| Crystal | Case | Theory | Remark | Trap level E_t − E_v (-/+) [eV] | Trap depth E_c − E_t (-/+) [eV] |
|---|---|---|---|---|---|
| chalcopyrite cadmium silicon phosphide | aluminum substituting for silicon | r2SCAN with HSE06 band edges | further charges may be stable | 0.09 | 1.92 |